DFT results

Formula & Space group & System & Theory & Remark & Lowest Γ-point phonon frequency excluding acoustic modes (imaginary reported as negative) [cm⁻¹] \\
\hline
PdPbF$_{6}$ & #148 & (0001) biaxial strain, ε = +1% & hybrid DFT (HSE06) & doubtful: it relaxed to a cell whose proportions differ from the given one's by over 8% & 55.45 \\
Rh$_{2}$Ni$_{4}$AlGe$_{5}$ & #139 & - & PET-OMat-S (machine-learned potential) & - & 46.61 \\